First-principles data

- (11-20) hexagonal Sc₄GaC₂Sb surface (space group P-6m2), d_slab = 6.6 Å: PBEsol surface energy 1.4 J/m²
- (110) tetragonal ZrPd₂Ag surface (space group P4/mmm), d_slab = 7.3 Å: r²SCAN surface energy 1.4 J/m²